HISS gives the V_O–Mg_Hf center in baddeleyite-type HfO2 (on O bonded to 3 Hf at 2.08 Å on average, magnetization 0 μB per cell at charge +2 and 1 μB per cell at charge +1) (remark: one charge is never the lowest (negative U); such values missed their lab check) a Franck–Condon energy E_FC in final charge state +1, from the ground-state geometry of initial charge state +2 of 4.42 eV.
HSE06 gives the V_As–Si_As center in zinc-blende AsGa (net magnetization 0 μB (q = 0), 1 μB (q = -1)) (remark: one charge is never the lowest (negative U); such values missed their lab check) a Franck–Condon energy E_FC in final charge state 0, from the ground-state geometry of initial charge state -1 of 0.39 eV, a Huang–Rhys S of the final charge state 0 after a vertical transition at the geometry of charge state -1 of 33, an effective vibrational energy ħΩ of the charge 0 state along the 0/-1 configuration coordinate of 11 meV, a Franck–Condon energy E_FC in final charge state -1, from the ground-state geometry of initial charge state 0 of 0.47 eV, a Huang–Rhys S of the final charge state -1 after a vertical transition at the geometry of charge state 0 of 38 and an effective vibrational energy ħΩ of the charge -1 state along the 0/-1 configuration coordinate of 12 meV.
HISS gives Ir on Zn's site in wurtzite ZnO in P63mc (net spin 2 μB at charge +1 and 3 μB at charge 0) (remark: a lower electronic state was found; from an extrapolated curve; such values missed their lab check) a Franck–Condon energy E_FC in final charge state 0, from the ground-state geometry of initial charge state +1 of 2.35 eV.
DD-r2SCAN gives the Y_Si defect in 4H-CSi in No. 186 (quasi-cubic Si site, spin moment 1 μB in charge state 0 and 0 μB in charge state -1) (remark: such values missed their lab check) a Franck–Condon energy E_FC in final charge state 0, from the ground-state geometry of initial charge state -1 of 0.45 eV, a Huang–Rhys S of the final charge state 0 after a vertical transition at the geometry of charge state -1 of 11, an effective vibrational energy ħΩ of the charge 0 state along the 0/-1 configuration coordinate of 36 meV, a Franck–Condon energy E_FC in final charge state -1, from the ground-state geometry of initial charge state 0 of 0.49 eV, a Huang–Rhys S of the final charge state -1 after a vertical transition at the geometry of charge state 0 of 12 and an effective vibrational energy ħΩ of the charge -1 state along the 0/-1 configuration coordinate of 37 meV.
HISS predicts that the N_O defect in N2OSi2 in No. 36 (spin magnetic moments of 2 and 1 μB in charge states +1 and 0, respectively, metastable in charge state 0) (remark: such values missed their lab check) has a Franck–Condon energy E_FC in final charge state +1, from the ground-state geometry of initial charge state 0 of 1.08 eV, a Huang–Rhys S of the final charge state +1 after a vertical transition at the geometry of charge state 0 of 18, an effective vibrational energy ħΩ of the charge +1 state along the +1/0 configuration coordinate of 51 meV, a Franck–Condon energy E_FC in final charge state 0, from the ground-state geometry of initial charge state +1 of 1.24 eV, a Huang–Rhys S of the final charge state 0 after a vertical transition at the geometry of charge state +1 of 20 and an effective vibrational energy ħΩ of the charge 0 state along the +1/0 configuration coordinate of 56 meV.
HSE06 gives the V_O–C_Si center in alpha-quartz O2Si in No. 154 (spin magnetic moments of 0 and 1 μB in charge states +2 and +1, respectively, metastable in charge state +2) (remark: one charge is never the lowest (negative U); such values missed their lab check) a Franck–Condon energy E_FC in final charge state +2, from the ground-state geometry of initial charge state +1 of 2.31 eV and a Franck–Condon energy E_FC in final charge state +1, from the ground-state geometry of initial charge state +2 of 2.79 eV.
DD-r2SCAN gives the H_i–Si_Ga center in wurtzite GaN in No. 186 (net magnetization 1 μB (q = +1), 0 μB (q = 0)) (remark: one charge is never the lowest (negative U); the pair isn't bound at some charges; such values missed their lab check) a Franck–Condon energy E_FC in final charge state +1, from the ground-state geometry of initial charge state 0 of 1.13 eV, a Huang–Rhys S of the final charge state +1 after a vertical transition at the geometry of charge state 0 of 22, an effective vibrational energy ħΩ of the charge +1 state along the +1/0 configuration coordinate of 48 meV, a Franck–Condon energy E_FC in final charge state 0, from the ground-state geometry of initial charge state +1 of 1.35 eV, a Huang–Rhys S of the final charge state 0 after a vertical transition at the geometry of charge state +1 of 21 and an effective vibrational energy ħΩ of the charge 0 state along the +1/0 configuration coordinate of 64 meV.
r2SCAN gives the Ta_Hf defect in ordered Hf0.5Zr0.5O2 in No. 7 (net magnetization 0 μB (q = -3), 1 μB (q = -4)) (remark: one charge would lose its carrier to a band; such values missed their lab check) a Franck–Condon energy E_FC in final charge state -3, from the ground-state geometry of initial charge state -4 of 1.10 eV, a Huang–Rhys S of the final charge state -3 after a vertical transition at the geometry of charge state -4 of 52, an effective vibrational energy ħΩ of the charge -3 state along the -3/-4 configuration coordinate of 17 meV and an effective vibrational energy ħΩ of the charge -4 state along the -3/-4 configuration coordinate of 12 meV.
HISS gives the Ta_Al defect in wurtzite AlN (net magnetization 1 μB (q = +1), 2 μB (q = 0)) (remark: such values missed their lab check) a Franck–Condon energy E_FC in final charge state +1, from the ground-state geometry of initial charge state 0 of 0.84 eV, a Huang–Rhys S of the final charge state +1 after a vertical transition at the geometry of charge state 0 of 18, an effective vibrational energy ħΩ of the charge +1 state along the +1/0 configuration coordinate of 39 meV, a Franck–Condon energy E_FC in final charge state 0, from the ground-state geometry of initial charge state +1 of 0.82 eV, a Huang–Rhys S of the final charge state 0 after a vertical transition at the geometry of charge state +1 of 18 and an effective vibrational energy ħΩ of the charge 0 state along the +1/0 configuration coordinate of 38 meV.
DD-r2SCAN gives the Sn_Si–Se_Si center in c-Si (net magnetization 0 μB (q = +2), 1 μB (q = +1)) (remark: such values missed their lab check) a Franck–Condon energy E_FC in final charge state +2, from the ground-state geometry of initial charge state +1 of 0.04 eV, a Huang–Rhys S of the final charge state +2 after a vertical transition at the geometry of charge state +1 of 1.8, an effective vibrational energy ħΩ of the charge +2 state along the +2/+1 configuration coordinate of 22 meV, a Franck–Condon energy E_FC in final charge state +1, from the ground-state geometry of initial charge state +2 of 0.04 eV, a Huang–Rhys S of the final charge state +1 after a vertical transition at the geometry of charge state +2 of 1.7 and an effective vibrational energy ħΩ of the charge +1 state along the +2/+1 configuration coordinate of 21 meV.
r2SCAN predicts that Be on Ga's site next to a vacancy of O in β-Ga2O3 in C2/m (on the Ga site with 4 O neighbours at a mean 1.84 Å and the O site with 3 Ga neighbours at a mean 1.91 Å, net spin 1 μB at charge 0 and 0 μB at charge -1, in a metastable form at charge -1) (remark: one charge is never the lowest (negative U); from an extrapolated curve; such values missed their lab check) has a Franck–Condon energy E_FC in final charge state -1, from the ground-state geometry of initial charge state 0 of 1.34 eV and a Huang–Rhys S of the final charge state -1 after a vertical transition at the geometry of charge state 0 of 51.
DD-r2SCAN predicts that the H_i–V_C center in cubic diamond (C) (net magnetization 2 μB (q = -1), 1 μB (q = -2)) (remark: such values missed their lab check) has a Franck–Condon energy E_FC in final charge state -1, from the ground-state geometry of initial charge state -2 of 0.14 eV, a Huang–Rhys S of the final charge state -1 after a vertical transition at the geometry of charge state -2 of 1.5, an effective vibrational energy ħΩ of the charge -1 state along the -1/-2 configuration coordinate of 89 meV, a Franck–Condon energy E_FC in final charge state -2, from the ground-state geometry of initial charge state -1 of 0.13 eV, a Huang–Rhys S of the final charge state -2 after a vertical transition at the geometry of charge state -1 of 1.5 and an effective vibrational energy ħΩ of the charge -2 state along the -1/-2 configuration coordinate of 89 meV.